{"compound": "SrCaSn₂O₆", "space_group": "#225", "method": "PBEsol", "remark": "doubtful", "hole conductivity effective mass (directional harmonic mean) [m₀]": 0.976}
{"compound": "GeF2", "space_group": "Pnma", "system": "-1.5% biaxial strain in the (001) plane", "method": "LDA", "remark": "doubtful", "hole conductivity effective mass (directional harmonic mean) [m₀]": 3.402}
{"compound": "MgZnSSe", "space_group": "#156", "method": "r²SCAN+rVV10", "hole conductivity effective mass (directional harmonic mean) [m₀]": 0.456}
{"compound": "Zr₂GeSiO₈", "space_group": "#82", "method": "PBEsol", "remark": "doubtful", "hole conductivity effective mass (directional harmonic mean) [m₀]": 1.486}